HSE06 gives an O vacancy near the interface of amorphous Hf0.5Zr0.5O2 on amorphous SiO2 (3.1 Å into the amorphous SiO2 from interface 1, at a site bonded to 2 Si) (remark: one site in one model; a metastable level; a nearby site is lower; a lower state of another sort isn't counted; this method missed its lab check) an E(+1/0) − E_V, with E_V of amorphous Hf₀.₅Zr₀.₅O₂ of 2.27 eV, a depth of the (+1/0) defect level below the conduction band edge of amorphous Hf₀.₅Zr₀.₅O₂ of 3.04 eV, an E(+1/0) − E_V, with E_V of amorphous SiO₂ of 3.03 eV and a depth of the (+1/0) defect level below the conduction band edge of amorphous SiO₂ of 4.44 eV.